{"compound": "Ni2GeAs (11-23)", "space_group": "#187", "system": "no spin", "method": "DFT (LDA)", "work function [eV]": 4.9}
{"compound": "CsSc2Si2Te2 (10-10)", "space_group": "#164", "method": "DFT (r2SCAN)", "work function [eV]": 3.3}
{"compound": "Cu4Te5Se (201)", "space_group": "#59", "method": "DFT (r2SCAN)", "work function [eV]": 5.1}
{"compound": "barium cobalt gallium germanide (BaCoGaGe2)", "space_group": "#107", "system": "(100) slab", "method": "DFT (r2SCAN)", "work function [eV]": 3.4}
{"compound": "Rb2Na", "space_group": "P63/mmc", "system": "(0001) surface", "method": "r²SCAN+rVV10", "work function [eV]": 2.3}
{"compound": "Co-Ga-Al compound CoGa2Al", "space_group": "#63", "system": "(010) slab", "method": "DFT (r2SCAN)", "work function [eV]": 4.4}
{"compound": "La3BC2N (100)", "space_group": "#63", "method": "DFT (r2SCAN)", "work function [eV]": 2.0}
{"compound": "chromium germanium carbide (010)", "space_group": "#63", "method": "DFT (r2SCAN)", "work function [eV]": 4.9}
{"compound": "LiSn4Se4S4 (210)", "space_group": "#216", "method": "DFT (r2SCAN)", "work function [eV]": 4.8}
{"compound": "Li-Mg-Pt-Ga compound LiMgPtGa", "space_group": "#164", "system": "(0001) slab", "method": "DFT (PBEsol)", "work function [eV]": 2.9}
{"compound": "titanium aluminum germanide (TiAl2Ge)", "space_group": "#139", "system": "(110) slab", "method": "DFT (r2SCAN)", "work function [eV]": 4.0}
{"compound": "lithium indium telluride (Li2InTe2)", "space_group": "#164", "system": "(01-11) slab", "method": "DFT (r2SCAN)", "work function [eV]": 4.0}
{"compound": "Pd-Al compound PdAl3", "space_group": "#63", "system": "(112) slab", "method": "DFT (r2SCAN)", "work function [eV]": 4.3}
{"compound": "Pd-Au-In compound PdAuIn2", "space_group": "#225", "system": "(110) slab", "method": "DFT (r2SCAN)", "work function [eV]": 4.4}
{"compound": "Pd-Hg-Al compound Pd2Hg2Al", "space_group": "#139", "system": "(001) slab", "method": "DFT (r2SCAN)", "work function [eV]": 4.4}
{"compound": "copper indium germanide (Cu6InGe)", "space_group": "#123", "system": "(112) slab", "method": "DFT (r2SCAN)", "work function [eV]": 4.7}
{"compound": "Zr-V-Al compound Zr2VAl3", "space_group": "#166", "system": "(11-23) slab", "method": "DFT (r2SCAN)", "work function [eV]": 4.0}
{"compound": "PtIn", "space_group": "C2/m", "system": "(010) surface", "method": "DFT (r2SCAN)", "work function [eV]": 4.6}
{"compound": "Sc2CoGa", "space_group": "P4/mmm", "system": "(103) surface", "method": "DFT (r2SCAN)", "work function [eV]": 3.6}
{"compound": "terbium copper silicide (TbCu2Si2)", "space_group": "#139", "system": "(103) slab", "method": "DFT (r2SCAN)", "work function [eV]": 4.2}
{"compound": "Hf-Cu-Ag compound HfCu4Ag", "space_group": "#216", "system": "(100) slab", "method": "DFT (r2SCAN)", "work function [eV]": 4.5}
{"compound": "Sc-Cu-Au compound Sc2CuAu", "space_group": "#225", "system": "(111) slab", "method": "DFT (r2SCAN)", "work function [eV]": 3.1}
{"compound": "vanadium rhenium silicide (VReSi4)", "space_group": "#11", "system": "(100) slab", "method": "DFT (r2SCAN)", "work function [eV]": 5.0}
{"compound": "MnP-type zirconium monotelluride (101)", "method": "DFT (r2SCAN)", "work function [eV]": 3.8}
{"compound": "hafnium zirconium nitride (HfZr2N3)", "space_group": "#139", "system": "(112) slab", "method": "DFT (PBEsol)", "work function [eV]": 2.4}
{"compound": "La6Hf10SnSe6S20 (001)", "space_group": "#12", "method": "DFT (r2SCAN)", "work function [eV]": 3.9}
{"compound": "Ti-Hg compound TiHg2", "space_group": "#139", "system": "(105) slab", "method": "DFT (r2SCAN)", "work function [eV]": 4.2}
{"compound": "La3GaC", "space_group": "Pnma", "system": "(011) surface", "method": "DFT (PBEsol)", "work function [eV]": 2.8}
{"compound": "hafnium molybdenum germanide (Hf4MoGe3)", "space_group": "#140", "system": "(211) slab", "method": "DFT (r2SCAN)", "work function [eV]": 3.5}
{"compound": "Sc-In-Ga compound Sc4InGa", "space_group": "#187", "system": "(11-20) slab", "method": "DFT (r2SCAN)", "work function [eV]": 3.8}
{"compound": "zirconium nickel arsenide (ZrNi4As2)", "space_group": "#136", "system": "(210) slab, no spin", "method": "DFT (LDA)", "work function [eV]": 4.5}
{"compound": "calcium palladium silicide (Ca2Pd6Si)", "space_group": "#166", "system": "(20-25) slab", "method": "DFT (LDA)", "work function [eV]": 4.5}